- Co(Me-amd)2 adsorbed on Si-terminated CoSi2(111), Me-amd: N,N'-dimethylacetamidinate: RPBE//rev-vdW-DF2 (remark: the same calculation in rev-vdW-DF2 missed its lab check on binding energies) harmonic free energy of adsorption at 10 Pa and 200 °C 0.14 eV
- atomic F adsorbed on Al/Cu-terminated η2-CuAl(001) (axes b < c < a): optB88-vdW//rev-vdW-DF2 (remark: the same calculation in rev-vdW-DF2 missed its lab check on binding energies) harmonic free energy of adsorption at 10 Pa and 200 °C -4.86 eV, harmonic free energy of adsorption at 10 Pa and 300 °C -4.66 eV, harmonic free energy of adsorption at 10 Pa and 400 °C -4.45 eV
- CH3NCH2 adsorbed on the Al/Ru-terminated RuAl(110) surface: optB88-vdW//rev-vdW-DF2 (remark: the same calculation in rev-vdW-DF2 missed its lab check on binding energies) harmonic free energy of adsorption at 10 Pa and 200 °C -0.48 eV, harmonic free energy of adsorption at 10 Pa and 300 °C -0.20 eV, harmonic free energy of adsorption at 10 Pa and 400 °C 0.07 eV
- SiBr2 adsorbed on Mo/Si-terminated tetragonal MoSi2(110): r²SCAN+rVV10//rev-vdW-DF2 (remark: the same calculation in rev-vdW-DF2 missed its lab check on binding energies; some starts fell apart, so it may be short-lived) harmonic free energy of adsorption at 10 Pa and 200 °C -1.87 eV, harmonic free energy of adsorption at 10 Pa and 300 °C -1.61 eV, harmonic free energy of adsorption at 10 Pa and 400 °C -1.34 eV
- SiF2I2 on Si-terminated HfSi(210) (b < c < a setting): optB88-vdW//rev-vdW-DF2 (remark: the same calculation in rev-vdW-DF2 missed its lab check on binding energies; an adsorbate has partly split) harmonic free energy of adsorption at 10 Pa and 200 °C -0.81 eV, harmonic free energy of adsorption at 10 Pa and 300 °C -0.55 eV, harmonic free energy of adsorption at 10 Pa and 400 °C -0.30 eV
- CH3CHO on the Al-terminated (100) surface of NiAl: RPBE//rev-vdW-DF2 (remark: the same calculation in rev-vdW-DF2 missed its lab check on binding energies) harmonic free energy of adsorption at 10 Pa and 200 °C -0.26 eV, harmonic free energy of adsorption at 10 Pa and 300 °C 0.02 eV, harmonic free energy of adsorption at 10 Pa and 400 °C 0.30 eV
- cyclo-CH2CH2CH2CH2CHCH/Ti5Si3(0001) (Si/Ti termination): optB88-vdW//rev-vdW-DF2 (remark: the same calculation in rev-vdW-DF2 missed its lab check on binding energies; the program warned about an electronic state) harmonic free energy of adsorption at 10 Pa and 200 °C -0.42 eV, harmonic free energy of adsorption at 10 Pa and 300 °C -0.13 eV, harmonic free energy of adsorption at 10 Pa and 400 °C 0.15 eV
- chd adsorbed on Ir(100), chd: 1,3-cyclohexadiene: r²SCAN+rVV10//rev-vdW-DF2 (remark: the same calculation in rev-vdW-DF2 missed its lab check on binding energies) harmonic free energy of adsorption at 10 Pa and 200 °C -2.01 eV, harmonic free energy of adsorption at 10 Pa and 300 °C -1.72 eV, harmonic free energy of adsorption at 10 Pa and 400 °C -1.43 eV